DFT results

harmonic transition-state theory on rev-vdW-DF2 gives the dissociation step *RuCl2(CO)3 → *RuCl2(CO)2 + *CO on the (0001) facet of Ru (remark: this method missed its lab check on barriers; it probably has a faster way to split; further bonds break past the saddle) a log10 of the forward rate constant in s⁻¹ (200 °C) of 10.5, a log10 of the forward rate constant in s⁻¹ (300 °C) of 10.9, a log10 of the forward rate constant in s⁻¹ (400 °C) of 11.1, a log10 of the backward rate constant in s⁻¹ (300 °C, per site at unit coverages) of 5.6 and a log10 of the reaction probability per collision from the gas (300 °C) of 0.0. r2SCAN on r2SCAN+rVV10 geometries gives a Mo atom (in Cl2HMoO2; bonded to 2 O, H and 2 Cl, and to Ge of the surface) of reacted MoO2Cl2 (split into Cl2MoO (on Ge and H) and O (on Ge and Si)) on Si0.5Ge0.5(100), with OH on each dimer's Si and H on its Ge, on alternate sides of the row (coverage 0.82 per nm²) (remark: one random arrangement of the alloy; other products may be lower; less sure, as electrons probably drifted into a level that the hole pulls down) a Bader charge of Mo (with the core hole, counting its charge) of 1.59 e and an adsorbate's gain of Bader electrons with the core hole (which overstates the charge transfer) of 0.63. HSE06 on r2SCAN geometries predicts that a Zn atom (bonded to 4 O at 1.87 to 2.09 Å) in a-InZnO (In:Zn = 1:1) (pristine, quenched model 3) (remark: such values missed their lab check; a learned potential made the glass) has a quadrupole coupling C_Q of ⁶⁷Zn of -26.5 MHz. r2SCAN ΔSCF on r2SCAN+rVV10 geometries gives a C atom (bonded to 3 C and Te; one of 2 alike) of gaseous bis(tert-butyl)tellurium (Te(tBu)2) (isolated, in vacuum) (remark: its lab check passed, but lacked some of these elements) a core-level C 1s binding energy (from the vacuum level, calibrated to one measured line) of 290.52 eV, a core-level C 1s binding-energy shift (relative to C bonded to 4 H in gaseous CH4) of -0.32 eV, an initial-state part of the C 1s shift (relative to C bonded to 4 H in gaseous CH4) of 1.64 eV and a final-state (screening) part of the C 1s shift (relative to C bonded to 4 H in gaseous CH4) of -1.96 eV. HISS gives In_Al defect near the interface between amorphous Al2O3 and the amorphous InGaZn4O7 beneath it (5.3 Å into the amorphous Al2O3 from interface 1, at a site bonded to 4 O, Fermi level at the VBM of amorphous InGaZn4O7, against tetragonal In and fcc Al) (remark: one site in one model; a hybrid's energy for a metal is a doubtful reference; not checked against measurements) a formation energy (charge 0) of 4.48 eV. HSE gives a Ga vacancy near the interface of Al2O3 on GaN(0001) (1.6 Å into GaN from interface 2, N-polarity (000-1) face of GaN touching Al2O3, 4 bonds to N) (remark: one site in one model; not converged with the cell's size; this method missed its lab check) a transition level above valence band of GaN (-2/-3) of 2.62 eV, a transition level below conduction band of GaN (-2/-3) of 0.59 eV, a transition level above valence band of amorphous Al2O3 (-2/-3) of 4.08 eV and a transition level below conduction band of amorphous Al2O3 (-2/-3) of 1.36 eV. r2SCAN+rVV10 gives a short-circuited NiSi2(111)/Al0.75Sc0.25N(0001)/NiSi2(111) capacitor with a wurtzite film and Si-terminated electrodes (8 cation planes thick, ordered alloy with zigzag chains of the rarer cation, fluorite-type NiSi2 strained to fit the film, abrupt single-domain model, at the interface that the polarization points toward) (remark: not checked against measurements) an areal density of contacts from the film's Sc to the electrode's Si of 8.4 per nm², a shortest length of contacts from the film's Sc to the electrode's Si of 3.08 Å and a mean length of contacts from the film's Sc to the electrode's Si of 3.10 Å. HSE06-D3(BJ)//r2SCAN+rVV10 predicts that the reaction [C3H4F3S]* + MoO2Cl2 → Cl* + [C3H4F3S]MoO2Cl at a full inhibitor layer of CF3C2H4SH (bound by CF3C2H4SH + OH* → C3H4SF3* + H2O; 2.7 per nm²), less one molecule per cell, on amorphous Al2O3 film surface with an areal OH density of 7.2/nm² (cell footprint 1.11 nm²) (remark: not checked against measurements; one patch of a glass that a learned potential made; other bonds change too; the slab has a lower form) has a reaction energy (from the separated reactants to the separated products) of -0.13 eV. ωB97M-V//ωB97X-D3(BJ) predicts that dissociative ionization of gaseous BCl3(PH3) to BCl3⁺ + PH3 + 2e⁻ by electron impact (remark: not checked against measurements) has a thermochemical threshold energy at 0 K of 11.58 eV. RPBE//rev-vdW-DF2 predicts that the reaction Al(CH3)3Br* → Al(CH3)2Br* + CH3* on Al-terminated γ-TiAl(110) (remark: this method puts whole depositions too far uphill) has a reaction energy (each species adsorbed separately) of -0.31 eV. transition-state theory on ωB97M-V//r2SCAN+rVV10 gives the reaction N-H* + N-HfCl3* → (N)2HfCl2* + HCl (later ligand exchange; following N-H* + HfCl4 → N-HfCl3* + HCl; the grafted Hf is bonded to one N and three NH2 of the surface) on β-Si3N4(0001) with 6.0 NH2 and 6.0 NH per nm² (1.50 nm² cell) (remark: r2SCAN+rVV10 missed its lab check on barriers; the products lie above the transition state) a log10 of the rate constant of crossing the barrier in s⁻¹ (100 °C) of -1.3, a log10 of the rate constant of crossing the barrier in s⁻¹ (200 °C) of 2.0, a log10 of the rate constant of crossing the barrier in s⁻¹ (300 °C) of 4.1 and a log10 of the rate constant of crossing the barrier in s⁻¹ (400 °C) of 5.6. RPBE//rev-vdW-DF2 predicts that the reaction CH2CHCHN(CH2)CH2* → CH2NCH2* + CH2CHCH* on Si-terminated NiSi2(111) has an activation barrier from the adsorbed reactant of 1.33 eV.